Simulation summary

[r2SCAN + T-matrix and Boltzmann transport] diamond cubic silicon in Fd-3m, #227, molybdenum on a lattice site, neutral charge state, spin moment 2 μB, defect density 1×10²⁰ cm⁻³ (remark: this method missed its lab check; leaves out scattering by the defect's spin or reorientation): lattice thermal conductivity at 300 K (with only the defect's mass change) = 87.1 W/(m K), lattice thermal conductivity at 300 K (with only the defect's force-constant change) = 101 W/(m K)